## CaYAsSe in R3m
r²SCAN+rVV10 results
rms displacement along one axis at 298 K (Ca): 0.089 Å
rms displacement along one axis at 298 K (Y): 0.079 Å
rms displacement along one axis at 298 K (As): 0.078 Å
rms displacement along one axis at 298 K (Se): 0.084 Å

## Cs2Au2SnS4 in Fddd
r²SCAN+rVV10 results
rms displacement along one axis at 298 K (Cs): 0.167 Å
rms displacement along one axis at 298 K (Au): 0.142 Å
rms displacement along one axis at 298 K (Sn): 0.130 Å
rms displacement along one axis at 298 K (S): 0.146 Å

## RhRuF6 in R-3
DFT (r2SCAN) results
rms displacement along one axis at 298 K (Rh): 0.074 Å
rms displacement along one axis at 298 K (Ru): 0.073 Å
rms displacement along one axis at 298 K (F): 0.102 Å

## ZnCo(PO4)(OH) in P-1
r²SCAN+U results
rms displacement along one axis at 298 K (Zn): 0.100 Å
rms displacement along one axis at 298 K (Co): 0.087 Å
rms displacement along one axis at 298 K (H): 0.162 Å
rms displacement along one axis at 298 K (P): 0.078 Å
rms displacement along one axis at 298 K (O): 0.102 Å

## melilite-type Ba2ZnGe2OS6
DFT (r2SCAN) results
rms displacement along one axis at 298 K (Ba): 0.111 Å
rms displacement along one axis at 298 K (Zn): 0.109 Å
rms displacement along one axis at 298 K (Ge): 0.093 Å
rms displacement along one axis at 298 K (O): 0.115 Å
rms displacement along one axis at 298 K (S): 0.111 Å

## kyanite (Al2SiO5) in P-1
DFT (r2SCAN) results
rms displacement along one axis at 298 K (Al): 0.057 Å
rms displacement along one axis at 298 K (Si): 0.050 Å
rms displacement along one axis at 298 K (O): 0.061 Å

## CdBeTe2 in Pmc2_1
r²SCAN+rVV10 results
rms displacement along one axis at 298 K (Cd): 0.130 Å
rms displacement along one axis at 298 K (Be): 0.120 Å
rms displacement along one axis at 298 K (Te): 0.107 Å

## Ba2OTe in P4/nmm
r²SCAN+rVV10 results
rms displacement along one axis at 298 K (Ba): 0.113 Å
rms displacement along one axis at 298 K (O): 0.112 Å
rms displacement along one axis at 298 K (Te): 0.118 Å

## MnAlSi in I4mm
DFT (r2SCAN) results
rms displacement along one axis at 298 K (Mn): 0.050 Å
rms displacement along one axis at 298 K (Al): 0.063 Å
rms displacement along one axis at 298 K (Si): 0.062 Å

## BiScO3 in C2/c
DFT (r2SCAN) results
rms displacement along one axis at 298 K (Bi): 0.082 Å
rms displacement along one axis at 298 K (Sc): 0.070 Å
rms displacement along one axis at 298 K (O): 0.096 Å

## B2 HfCo in Pm-3m
DFT (r2SCAN) results
rms displacement along one axis at 298 K (Hf): 0.062 Å
rms displacement along one axis at 298 K (Co): 0.071 Å

## Tm3Au3Sb4 in I-43d
DFT (r2SCAN) results
rms displacement along one axis at 298 K (Tm): 0.096 Å
rms displacement along one axis at 298 K (Au): 0.096 Å
rms displacement along one axis at 298 K (Sb): 0.084 Å

## Ca3Al2O6 in I4/mmm
DFT (r2SCAN) results
rms displacement along one axis at 298 K (Ca): 0.076 Å
rms displacement along one axis at 298 K (Al): 0.060 Å
rms displacement along one axis at 298 K (O): 0.085 Å

## PrPt3B in P4mm
DFT (r2SCAN) results
rms displacement along one axis at 298 K (Pr): 0.078 Å
rms displacement along one axis at 298 K (Pt): 0.070 Å
rms displacement along one axis at 298 K (B): 0.085 Å

## RbNa2BO3 in Pmmn
DFT (r2SCAN) results
rms displacement along one axis at 298 K (Rb): 0.125 Å
rms displacement along one axis at 298 K (Na): 0.112 Å
rms displacement along one axis at 298 K (B): 0.092 Å
rms displacement along one axis at 298 K (O): 0.115 Å

## Na2Cd3Br8 in C2/m
r²SCAN+rVV10 results
rms displacement along one axis at 298 K (Na): 0.187 Å
rms displacement along one axis at 298 K (Cd): 0.161 Å
rms displacement along one axis at 298 K (Br): 0.164 Å

## antiperovskite Mg3BiN
DFT (r2SCAN) results
rms displacement along one axis at 298 K (Mg): 0.093 Å
rms displacement along one axis at 298 K (Bi): 0.076 Å
rms displacement along one axis at 298 K (N): 0.078 Å

## CsHoZnTe3 in Cmcm
r²SCAN+rVV10 results
rms displacement along one axis at 298 K (Cs): 0.157 Å
rms displacement along one axis at 298 K (Ho): 0.113 Å
rms displacement along one axis at 298 K (Zn): 0.131 Å
rms displacement along one axis at 298 K (Te): 0.114 Å

## CsAuF4 in Immm
DFT (r2SCAN) results
rms displacement along one axis at 298 K (Cs): 0.154 Å
rms displacement along one axis at 298 K (Au): 0.135 Å
rms displacement along one axis at 298 K (F): 0.192 Å

## TlCdBr3 in Pnma
r²SCAN+rVV10 results
rms displacement along one axis at 298 K (Tl): 0.182 Å
rms displacement along one axis at 298 K (Cd): 0.146 Å
rms displacement along one axis at 298 K (Br): 0.145 Å

## EuCuSeF in P4/nmm
DFT (r2SCAN) results
rms displacement along one axis at 298 K (Eu): 0.094 Å
rms displacement along one axis at 298 K (Cu): 0.155 Å
rms displacement along one axis at 298 K (Se): 0.104 Å
rms displacement along one axis at 298 K (F): 0.104 Å

## Cs2VF6 in Immm
r²SCAN+U results
rms displacement along one axis at 298 K (Cs): 0.177 Å
rms displacement along one axis at 298 K (V): 0.160 Å
rms displacement along one axis at 298 K (F): 0.195 Å

## BaS3 in P-421m
r²SCAN+rVV10 results
rms displacement along one axis at 298 K (Ba): 0.108 Å
rms displacement along one axis at 298 K (S): 0.108 Å

## PuPO4 in P21/c
DFT (r2SCAN) results
rms displacement along one axis at 298 K (Pu): 0.069 Å
rms displacement along one axis at 298 K (P): 0.065 Å
rms displacement along one axis at 298 K (O): 0.091 Å